{"formula": "TaMoO4", "sg": "No. 2", "xc": "DFT (r2SCAN)", "cell volume per atom [Å³ per atom]": 11.5}
{"formula": "WF3 (tungsten(III) fluoride)", "sg": "No. 221", "xc": "r2SCAN+U+rVV10", "energy relative to the most stable decomposition products [meV per atom]": 57}
{"formula": "zircon-type ZrSiO4", "xc": "hybrid DFT (HSE06)", "calculated electronic band gap [eV]": 6.45, "measured": "band gap 6.5 eV (body-centred tetragonal, approximate experimental value)"}
{"formula": "Th3Ir2ZnGa3", "sg": "No. 189", "case": "no spin", "xc": "DFT (r2SCAN)", "formation energy per atom [eV/atom]": -0.80}
{"formula": "demicheleite-(Cl) (BiSCl)", "sg": "Pnma", "xc": "r2SCAN+D4", "density [g cm⁻³]": 5.87, "measured": "density 6.04 g/cm³ (298 K, X-ray)"}
{"formula": "K3CoO4", "sg": "No. 121", "xc": "DFT (r2SCAN)", "maximum atomic magnetic moment μ_max [Bohr magnetons]": 2.26, "Js [T]": 0.00, "energy by which FM order is favored over the best competing order [meV per magnetic atom]": -2}
{"formula": "Mn2ScMoO6", "sg": "No. 146", "xc": "the learned potential PET-OMATPES, at its own relaxed structure and not DFT's", "V0 (MLIP-relaxed structure) [Å³ per atom]": 11.34, "MLIP formation energy (MLIP-relaxed structures) [eV/atom]": -2.459, "energy relative to competing phases from a machine-learning potential at its own optimized geometries [meV per atom]": -2}
{"formula": "Cs2Sr2(O2)3", "sg": "No. 176", "xc": "DFT (r2SCAN)", "total magnetic moment per atom [μB per atom]": 0.00}